Computed values

Formula & System & Theory & Remark & Vacancy-mediated migration barrier into an adjacent Ti vacancy [eV] \\
\hline
Y substituted at the Ti position in non-crystalline TiB2 & mean over sites & RPBE on r2SCAN geometries & not checked against measurements; a learned potential made the glass; some hops end in hardly any well; sites were chosen for an easy hop of the host's atom & 1.04 \\
Sn substituted at the Ti position in non-crystalline TiB2 & mean over sites & PBEsol on r2SCAN geometries & not checked against measurements; a learned potential made the glass; other atoms move most in some hops; some hops end in hardly any well; sites were chosen for an easy hop of the host's atom & 0.97 \\
Au on Ti's site in amorphous Ti35Al15N50 & mean over sites & RPBE on r2SCAN geometries & not checked against measurements; a learned potential made the glass; sites were chosen for an easy hop of the host's atom & 0.62 \\
Sb substituted at the Ti position in non-crystalline TiN & mean over sites & PBEsol on r2SCAN geometries & not checked against measurements; a learned potential made the glass; sites were chosen for an easy hop of the host's atom & 0.41 \\